Computed values

- hydroxylated monoclinic HfO2(-111), with 2.3 terminal OH and 2.3 bridging OH per nm², then modified (OH replaced by F: 3.1 per nm²), recoil ejection of Hf from the surface, kick along the outward normal to the Hf atom, which has 6 Hf-O and 1 Hf-F bonds to the surface and lies 2.01 Å below the highest atom, 1.31 nm² cell at 0 K, one trajectory after a recoil of 24.01 eV, the departing fragment being the kicked atoms with any ligands that hung on them, less any that have broken away: r2SCAN molecular dynamics kinetic energy of the departing fragment along the normal (at 124.3 fs) 1.72 eV, kinetic energy of the departing fragment along the normal (at 163.87 fs) 2.25 eV, kinetic energy of the departing fragment along the normal (at 193.87 fs) 2.20 eV, kinetic energy of the departing fragment along the normal (at 225.98 fs) 1.58 eV